Within MACE-MPA-0 (machine-learned potential), Y2AlSi (No. 38) is found to have a volume of 23.4 Å³ per atom.

ordered Ta0.25Nb0.75W0.5Mo1.5 (No. 71) (at a pressure of 12 GPa) was studied in DFT (PBEsol), where its volume equals 15.4 Å³ per atom.